First-principles data

Q: What does DFT (r2SCAN) give for orthorhombic Ge₃SiO₈ (#47)?
A: The bulk modulus is 267 GPa.

Q: What does DFT (r2SCAN) give for tetragonal Cs₂ZnAlAs₂Br (#119)?
A: The bulk modulus is 28 GPa.

Task: estimate the r²SCAN+rVV10 result for hexagonal WSeS (#187).
Answer: bulk modulus 56 GPa

Experiment gives CdTe (zincblende, F-43m) a bulk modulus of 42.4 GPa.
Task: estimate the r²SCAN+rVV10 result for hexagonal CdTe (#181).
Answer: bulk modulus 48 GPa

Task: estimate the DFT (r2SCAN) result for LaLuO3 (Pnma).
Answer: bulk modulus 155 GPa

Q: What does DFT (r2SCAN) give for cubic V₆PtBe (#200)?
A: The bulk modulus is 187 GPa.

Q: What does r²SCAN+rVV10 give for hexagonal GaAlSi₄As₂ (#186)?
A: The bulk modulus is 86 GPa.

When Zr3N4 (cubic (c-Zr3N4), I-43d) is measured, the bulk modulus is 219 GPa.
Q: What does DFT (r2SCAN) give for orthorhombic Zr₃N₄ (#65)?
A: The bulk modulus is 197 GPa.